Calculated properties

FeInGaF6 (space group C2, no. 5) | r2SCAN+U | m_e*: 0.52 m_0
Na2MgNpSe4 (space group P2/m, no. 10) | r²SCAN | m_e*: 8.10 m_0
Cs2AgPdBr5 (space group P4/mmm, no. 123) | r2SCAN+rVV10 | m_e*: 0.35 m_0
SrBiBSe4 (space group C2/m) | r2SCAN+rVV10 | m_e*: 0.55 m_0
Sn4GeSe6 (space group Cc) | r2SCAN+rVV10 | m_e*: 1.10 m_0
Y6O5F8 (space group C222, no. 21) | r²SCAN | m_e*: 1.30 m_0
CoN2F2 (space group P-3m1, no. 164) | r2SCAN+rVV10 | m_e*: 31.00 m_0
YCrO3 (space group Pnma, no. 62) | r2SCAN+U | m_e*: 1.30 m_0